Calculated properties

Task: estimate the rev-vdW-DF2 result for tetragonal Pd5Si2Y2 in P4/mmm, #123.
Answer: formation energy from the elements -0.95 eV atom⁻¹

Q: What does LAK give for monoclinic CrP8Ti in C2, #5?
A: The D(E) averaged from about 0.2 eV below to about 0.2 eV above EF is 0.327 states/eV per atom, the electron spin polarization in an energy window around EF is -55.22 % and the largest on-site spin moment is 1.776 μB.